Within r²SCAN, a PdZn$_5$(010) slab (Cmmm, #65) (11.5 Å thick) is found to have an avg. NN distance r$_{NN}$ of 2.674 angstrom, a distance between the top and bottom atomic planes of the slab of 9.655 angstrom and a smallest interatomic separation of 2.663 angstrom.
The (010) surface of Ce2Ru2Al (Cmce) (9.9 Å film) was studied in r²SCAN, where its avg. NN distance r$_{NN}$ equals 2.516 angstrom, its distance between the top and bottom atomic planes of the slab equals 8.848 angstrom and its smallest interatomic separation equals 2.470 angstrom.
A (100) thin film of SrScHfPt$_2$ (≈9 Å thick, Pt → Ir substitution at the outermost Pt sites) was studied in GGA-PBEsol, where its avg. NN distance r$_{NN}$ equals 2.694 angstrom, its distance between the outermost atomic planes equals 6.832 angstrom and its substituent–host NN distance in the slab equals 2.464 angstrom.
A (11-20) thin film of TiVC$_2$ (slab thickness of about 7 Å, indexed in the ordered cell, V atoms nearest the surface replaced with W) was studied in GGA-PBEsol, where its avg. NN distance r$_{NN}$ equals 1.954 angstrom, its distance between the outermost atomic planes equals 6.194 angstrom and its substituent–host NN distance in the slab equals 2.054 angstrom.
Within r²SCAN, the (10-11) surface of HfPt2O6 (P-31m) (12.5 Å film) is found to have an avg. NN distance r$_{NN}$ of 1.985 angstrom, a distance between the top and bottom atomic planes of the slab of 11.89 angstrom and a smallest interatomic separation of 1.920 angstrom.
Within HSE, a lutetium oxyselenide(11-20) slab (P6$_3$/mmc, #194) (5.6 Å thick) is found to have an avg. NN distance r$_{NN}$ of 2.271 angstrom, a distance between the top and bottom atomic planes of the slab of 4.854 angstrom and a smallest interatomic separation of 2.129 angstrom.
Within r²SCAN, the (101) surface of Cr8Rh (I4/mmm) (8.1 Å film) is found to have an avg. NN distance r$_{NN}$ of 2.298 angstrom, a distance between the top and bottom atomic planes of the slab of 6.854 angstrom and a smallest interatomic separation of 2.065 angstrom.
The (10-10) surface of PbSe (P63/mmc) (10.9 Å film) was studied in r²SCAN, where its avg. NN distance r$_{NN}$ equals 2.989 angstrom, its distance between the top and bottom atomic planes of the slab equals 9.437 angstrom and its smallest interatomic separation equals 2.965 angstrom.
The (100) surface of In4GaP4As (I-4m2) (6.2 Å film) was studied in GGA-PBEsol, where its avg. NN distance r$_{NN}$ equals 2.496 angstrom, its distance between the top and bottom atomic planes of the slab equals 4.822 angstrom and its smallest interatomic separation equals 2.361 angstrom.
Within r²SCAN, an argentous fluoride(10-10) slab (P6$_3$/mmc, #194) (7.9 Å thick) is found to have an avg. NN distance r$_{NN}$ of 2.362 angstrom, a distance between the top and bottom atomic planes of the slab of 6.293 angstrom and a smallest interatomic separation of 2.324 angstrom.
Within r²SCAN, a ZrPdSn(11-20) slab (P6$_3$/mmc, #194) (9.3 Å thick) is found to have an avg. NN distance r$_{NN}$ of 2.787 angstrom, a distance between the top and bottom atomic planes of the slab of 7.434 angstrom and a smallest interatomic separation of 2.632 angstrom.
Within HSE, a Sc$_3$NO$_3$(010) slab (P2$_1$/m, #11) (4.7 Å thick) is found to have an avg. NN distance r$_{NN}$ of 2.001 angstrom, a distance between the top and bottom atomic planes of the slab of 5.261 angstrom and a smallest interatomic separation of 1.906 angstrom.
a Zr$_4$N$_5$(100) slab (I4/m, #87) (14.4 Å thick) was studied in r²SCAN, where its avg. NN distance r$_{NN}$ equals 2.119 angstrom, its distance between the top and bottom atomic planes of the slab equals 13.75 angstrom and its smallest interatomic separation equals 1.978 angstrom.
an Ir$_3$Zn(100) slab (Imm2, #44) (8.2 Å thick) was studied in GGA-PBEsol, where its avg. NN distance r$_{NN}$ equals 2.530 angstrom, its distance between the top and bottom atomic planes of the slab equals 6.711 angstrom and its smallest interatomic separation equals 2.467 angstrom.
Within GGA-PBEsol, a (100) film of BaPtGa3 (about 11 Å thick, with Ge for the outermost Ga) is found to have an avg. NN distance r$_{NN}$ of 2.690 angstrom, a distance between the outermost atomic planes of 9.176 angstrom and a substituent–host NN distance in the slab of 2.493 angstrom.
Within r²SCAN, the (10-10) surface of BaMgAu (P-62m) (7.0 Å film) is found to have an avg. NN distance r$_{NN}$ of 3.018 angstrom, a distance between the top and bottom atomic planes of the slab of 5.891 angstrom and a smallest interatomic separation of 2.848 angstrom.